Computed values

Q: What does DFT (r2SCAN) give for the (110) surface of BaPt<sub>2</sub>Ga<sub>2</sub> [#14]?
A: The adsorption energy of intact H<sub>2</sub> (r²SCAN) is -0.09 eV.

Task: estimate the DFT (r2SCAN) result for SrWO<sub>4</sub> [#125].
Answer: ρ<sub>calc</sub> 6.38 g/cm^3, energy relative to the most stable decomposition products 46 meV atom⁻¹ and cohesion energy 6.37 eV per atom
In experiments on SrWO4 (tetragonal, I41/a), the density is 6.372 g/cm³ (X-ray).